| crystal | system | method | remark | molecular adsorption energy (negative if bound) [eV] |
|---|---|---|---|---|
| SiOCH model surface of methylated a-SiO$_{2}$ (2.8 Si-CH$_{3}$/nm², 1.4 OH/nm²) | tricarbonyl(trimethylenemethane)ruthenium adsorbed on a full inhibitor layer of octylphosphonic acid (bound by OctPO3H2 + OH* → PC8H18O3* + H2O; 0.7 per nm²), surface cell area 1.45 nm² | rev-vdW-DF2//r²SCAN+rVV10 | not checked against measurements; one patch of a glass that a learned potential made; the slab may have a lower form | -0.57 |